1. gas-phase ligand exchange Ti(CH3)2Cp2 + Zn(C2H5)2 → Ti(C2H5)(CH3)Cp2 + Zn(C2H5)(CH3): transition-state theory with Eckart tunneling on PBE0-D3(BJ)//ωB97X-D3(BJ) (remark: not checked against measurements) log10 of the high-pressure-limit rate constant (cm³ molecule⁻¹ s⁻¹) at 100 °C -30.2, log10 of the high-pressure-limit rate constant (cm³ molecule⁻¹ s⁻¹) at 200 °C -27.5, log10 of the high-pressure-limit rate constant (cm³ molecule⁻¹ s⁻¹) at 300 °C -25.7, log10 of the high-pressure-limit rate constant (cm³ molecule⁻¹ s⁻¹) at 400 °C -24.4